r2SCAN+rVV10+SOC predicts that a Sb-on-S substitution (SbS) in trigonal NbMo3SSe7 (P3m1) (on 1 of 4 sublattice sites) has an electronic DOS in a window of about ±0.4 eV centered on the Fermi energy of 0.284 states/eV per atom.
DFT-PBEsol gives Ag substituting for Sn in L12 Pt3Sn (Pm-3m) (1 in 8) an electronic DOS in a window of about ±0.4 eV centered on the Fermi energy of 0.483 states/eV per atom.